Calculated properties

formula, case, functional, remark, result
Ge (germanium), "Cu substitutional (CuGe), S = 1/2 center of roughly Cs symmetry in charge state 0, lattice constants from experiment", PBEsol on HSE06 geometries, probably depends on the cell's size; sensitive to the k-mesh, net spin on all the Cu atoms 0.10 electrons; net spin on all the Ge atoms 0.90 electrons
zircon-type hafnium silicate, "substitutional Cu on the Hf site (CuHf), charge state -1, spin S = 1, roughly C2v local symmetry", hybrid DFT (HSE06), -, net spin on all the Cu atoms 1.09 electrons; net spin on all the Hf atoms 0.00 electrons; net spin on all the O atoms 0.90 electrons; net spin on all the Si atoms 0.01 electrons
Si (silicon), "Cu–Ge complex (Cu_i–Ge_Si), charge state 0, total spin 1/2, approximate point group C2v", DD-PBE0 on HSE06 geometries, probably depends on the cell's size, net spin on all the Cu atoms 0.10 electrons; net spin on all the Ge atoms 0.01 electrons; net spin on all the Si atoms 0.89 electrons